Calculated properties

| Crystal | Case | Theory | Remark | Ta Bader charge (ground state) [e] | Bader charge on Ta in the core-hole state, including the charge of the hole [e] |
|---|---|---|---|---|---|
| distorted form of the adsorbate-free c-TaN(100) surface | surface Ta atom (bonded to 5 N, and to Ga of the adsorbate; 0.7 Å below the adsorbate-free surface's top heavy atom) beside reacted GaCl3 (split into Cl2Ga (on Ta) and Cl (on Ta)), coverage 0.65 per nm² | r²SCAN on r²SCAN+rVV10 geometries | the thin slab distorts; the surface is metastable, as it has a lower form; other products may be lower | 1.73 | 1.21 |
| Ta(110) (clean surface) | surface Ta atom (bonded to H and 10 Ta, and to Si of the adsorbate; level with the adsorbate-free surface's top heavy atom) beside reacted SiH2Cl2 (split into SiH (on Ta), H (on Ta) and 2 × Cl (on Ta)), coverage 0.81 per nm² | r²SCAN on r²SCAN+rVV10 geometries | other products may be lower | 0.26 | -0.51 |